DFT results

formula	space group	system	method	remark	formation energy per atom [eV atom⁻¹]
CaCu2SiSe3Te	Ama2, #40	-	DFT-LDA	doubtful: it includes the strain energy of another functional's geometry	-0.6
SnPtS3Te	P3m1	-	vdW-DF3-opt1	doubtful: it includes the strain energy of another functional's geometry	-0.3
Na2MnF6	P-31m	spins ferromagnetic	TM	doubtful: it includes the strain energy of another functional's geometry	-2.7
TiMoSi2C4	P3m1, #156	-	r²SCAN+SOC	-	0.0
CoAl2	Fm-3m, #225	-	MACE-MPA-0 (machine-learned potential)	-	-0.3
ordered Ta0.5Nb0.5W3	Amm2, #38	-	BEEF-vdW	doubtful: it includes the strain energy of another functional's geometry	-0.1
SnReMoS6	P3m1, #156	-	SOGGA	doubtful: it includes the strain energy of another functional's geometry	-0.4
AgCu7	P2/m, #10	-	BEEF-vdW	doubtful: it includes the strain energy of another functional's geometry	0.1